Calculated properties

Task: estimate the r²SCAN result for YAgSn (P63mc, No. 186).
Answer: plasma energy (a) 2.0 eV and plasma energy (c) 1.2 eV